Computed values

At the rev-vdW-DF2//r²SCAN+rVV10 level, the reaction Ga* + Al(C2H5)3(g) → [1 Al in Ga's place]* + Ga(C2H5)3(g) at a top Ga atom (originally bonded to 3 O) on bare β-Ga2O3(010) (1.37 nm² cell) (remark: not checked against measurements; the surface is metastable, as it has a lower form) shows a conversion energy ΔE_conv of -2.32 eV.
At the HSE06-D3(BJ)//r²SCAN+rVV10 level, the reaction Ti* + 2 B(CH3)3(g) → [2 B in Ti's place, with 2 CH3 adsorbed]* + Ti(CH3)4(g) at a top Ti atom (originally bonded to 5 O) on bare rutile TiO2(110) (1.15 nm² cell) (remark: not checked against measurements; a state may be metastable; sensitive to the slab's thickness) shows a conversion energy ΔE_conv of 2.67 eV.